First-principles data

When Zr8Tc (C2/m) is calculated with r²SCAN, the density is 6.87 g/cm³, the energy above competing phases is 23 meV/atom, the cohesive energy is 5.83 eV/atom and the states at Fermi level is 0.90 per eV per atom.

When PaNi$_{4}$As$_{2}$ (P4$_{2}$/mnm) is calculated with Meep, on r2SCAN, the wire-grid extinction ratio at 365 nm is 24.2 dB and the wire-grid transmittance at 365 nm is 65 %.